{"formula": "EuB2O3F2", "sg": "P63cm", "xc": "r²SCAN", "formation energy [eV per atom]": -3.1}